- Al2O3 on 4H-SiC(0001), O atom (bonded to 3 Al at 1.74 to 1.92 Å; 2.2 Å from the defect's centre; 5.0 Å into the amorphous Al2O3 from the interface at the Si face (0001) of 4H-SiC) at an O vacancy (charge +2; 5.3 Å into the amorphous Al2O3 from the interface at the C face (000-1) of 4H-SiC) in a stack: PBEsol ΔSCF on HSE06 geometries (remark: atoms' shifts narrowly missed their lab check; one small model of the interface; includes a wider rearrangement of the stack) core-hole screening part of the oxygen 1s XPS peak shift from the mean position inside the defect-free amorphous Al2O3 layer -0.06 eV
- hydroxylated wurtzite ZnO(0001) (5.6 bridging OH/nm²), surface O atom (bonded to 2 H and Zn; donating 2 H bonds to O; 0.6 Å above the adsorbate-free surface's top heavy atom) beside reacted HCOOH (split into OH (on Zn) and CHO (on O and Zn)), adsorption density 0.92 nm⁻²: r2SCAN ΔSCF on r2SCAN+rVV10 geometries (remark: the slab has an unscreened polarization field; other products may be lower) final-state contribution to the O 1s core-level shift relative to the substrate peak 1.84 eV
- SiO2 on GaN(1-100), O atom (bonded to 3 Si at 1.78 to 1.82 Å; 4.5 Å from the defect's centre; 5.6 Å into the amorphous SiO2 from the interface) at an O vacancy (charge +2; 4.3 Å into the amorphous SiO2 from the interface) in a stack: PBEsol ΔSCF on HSE06 geometries (remark: atoms' shifts narrowly missed their lab check; one small model of the interface) core-hole screening part of the oxygen 1s XPS peak shift from the mean position inside the defect-free amorphous SiO2 layer -0.60 eV